Task: estimate the HISS result for the (110) surface of Pd3Cs2S4 [Fmmm] (5.4 Å thick film).
Answer: EA 2.6 eV

Q: What does GGA-PBEsol give for the (010) surface of InGaAsSb [Cm] (8.6 Å film)?
A: The EA is 3.9 eV.

Q: What does r²SCAN give for the (010) surface of HgAgRbSe2 [C2/m] (4.4 Å thick film)?
A: The EA is 2.8 eV.

Q: What does r²SCAN give for the (010) surface of Al3InP3As [Cm] (7.9 Å thick film)?
A: The EA is 4.1 eV.